Calculated properties

A Zn atom (bonded to 3 O at 1.82 to 1.96 Å) in amorphous Ga-Zn mixed oxide with a molar Ga-to-Zn ratio of 1:5 (defect-free quenched configuration #7) was studied in LAK on r2SCAN geometries (remark: such values missed their lab check; a learned potential made the glass), where its ⁶⁷Zn C_Q equals 55.4 MHz. Within r2SCAN with semicore states, a Zn atom (bonded to 5 O at 1.95 to 2.45 Å) in amorphous In-Zn mixed oxide with a molar In-to-Zn ratio of 1:2 (defect-free quenched configuration #6) (remark: such values missed their lab check; a learned potential made the glass) is found to have a ⁶⁷Zn C_Q of -24.3 MHz.